Calculated properties

compound & symmetry & functional & hole mass (harmonic mean over directions) [m_e] & largest spin moment on one atom [μB] \\
\hline
monoclinic Cr$_{2}$AsPS$_{8}$ & Cm, no. 8 & SCAN+rVV10 & 1.204 & 2.907 \\